Compound	Symmetry	System	Method	Remark	Result	experiment
trigonal Mg4GeSiO8	P3m1, #156	neutral O-site vacancy (site 3 of 4), 28-atom supercell, elemental reference states	SevenNet-0 (machine-learned potential)	-	formation energy 4.49 eV	-
rhombohedral Bi2SeTe2	R3m, #160	two-dimensional crystal, layer count 1	PET-MAD-S 1.6+D3(BJ) (machine-learned potential)	-	cleavage energy E_cl 0.35 J/m²	-
orthorhombic MnCo3	Pmmm, #47	(110) surface, slab thickness = 8.1 Å	GGA-PBE	-	average nearest-neighbor distance 2.425 Å; height difference between the highest and lowest nuclei in the film 7.028 Å; minimum nearest-neighbour distance 2.390 Å	-
orthorhombic PtPdGe2	Pmc21, #26	-	GGA-PBE	-	cell volume per atom 16.8 A^3/atom	-
La2SSe2	P-6m2	-	PET-MAD-S 1.6 (machine-learned potential)	-	cell volume per atom 34.8 A^3/atom	-
rhombohedral LuAP (LuAlO3)	R3c, #161	-	GGA-PBE	-	calculated density 7.987 g/cc; average nearest-neighbor distance 1.957 Å; unit-cell parameter a 5.267 Å; lattice parameter c 12.98 Å; average distance between Lu and its 6 nearest neighbours 2.303 Å	LuAlO3 (Pnma): density 8.4 g/cm³ (298 K, Ce-activated)
LiSbTe2	P-3m1	-	r²SCAN+rVV10	-	computed min. direct gap 0.975 eV	-
TiTa3Nb2N6	Pm	-	GGA-PBEsol	-	unit-cell parameter a 2.949 Å; b lattice parameter 5.463 Å; lattice parameter c 7.791 Å	-
orthorhombic GeSiO4	Cmmm, #65	(010) surface, slab thickness = 12.4 Å	PBE0@PBE	-	computed band gap E_g 4.82 eV	-
monoclinic Ge2BiSbTe5	Cm, #8	-	PET-OMat-S (machine-learned potential)	-	wavenumber of the lowest-lying optical phonon at the Brillouin zone centre (negative if imaginary) -68.72 cm⁻¹	-
boron nitride (BN)	-	two-dimensional crystal	GGA-PBEsol	-	electron affinity 1.24 eV	-
MoSeTe	P-3m1	P substituting for Te, under +1.2% of biaxial strain in the (0001) plane (on the ordered crystal's own axes), 1 in 8	DFT-LDA	doubtful: it includes the strain energy of another functional's geometry	substitution energy E_sub 0.34 eV	-
monoclinic Sb2AsS2	C2/m, #12	(110) surface, slab thickness = 3.7 Å	GGA-PBEsol	-	WF 4.91 eV	-
monoclinic RuIr5	C2/m, #12	(010) surface, slab thickness = 8.1 Å	DFT-LDA	-	average nearest-neighbor distance 2.581 Å; height difference between the highest and lowest nuclei in the film 6.479 Å; minimum nearest-neighbour distance 2.558 Å	-
cubic carbon (C)	Fd-3m, #227	(110) surface, H-passivated thin film, t = 8.8 Å	HSE06@PBE	-	ionization energy 3.66 eV	-
trigonal WSTe	P-3m1, #164	two-dimensional crystal, layer count 1	HSE06@PBE	doubtful	electron affinity 4.14 eV	-